DFT-PBEsol gives CaBe (space group Pmma) (remark: doubtful: the cell and its end members may not have kept one structure) a ΔE_mix vs. P63/mmc Be and P63/mmc Ca of 359.2 meV/atom.